Within PET-MAD-S 1.6 (machine-learned potential), K2Ag2SeTe [P4mm] is found to have a shear modulus (VRH average) of 13.82 GPa, a VRH-averaged elastic modulus E of 35.70 GPa, a C11 of 53.71 GPa, a C12 of 9.71 GPa, a C13 of 21.39 GPa and a C33 of 43.90 GPa.
Cs2LiBiBr6 [Fm-3m] (-0.5% uniaxial strain along [111]) was studied in PBEsol, where its mh* (harmonic average over directions) equals 1.422 m₀, its strain energy per atom equals 0.079 meV atom⁻¹ and its tension-positive uniaxial stress equals -0.124 GPa.